DFT results

| Formula | Space group | Method | Bulk modulus [GPa] |
|---|---|---|---|
| Mg3Cu | Pnma | r2SCAN | 52 |
| K7CaY2B15O30 | R32 | r2SCAN | 42 |
| Y2ScInS6 | R3 | r2SCAN | 78 |
| Gd2V2O7 | Fd-3m | r²SCAN+U | 204 |